a-InGaZnO₄ at a low density of 5.53 g/cm³, In atom (neighbours O at 2.04, 2.05, 2.05 and 2.16 Å; nearest metal Zn at 3.21 Å; 2.32 Å from the defect) at an O vacancy (charge +2; the missing O was bonded to 3 In and 1 Ga; nearest metals Ga at 2.1 Å, In at 2.3 Å, In at 2.6 Å, In at 2.6 Å and Ga at 3.3 Å)
functional: r²SCAN ΔSCF
remark: not checked against measurements; a learned potential made the glass; includes a lasting rearrangement of the glass; without the cell's charged background, about 0.2 eV higher per unit of positive charge
In 3d chemical shift in binding energy, referenced to the average of all In sites in the defect-free film: 0.63 eV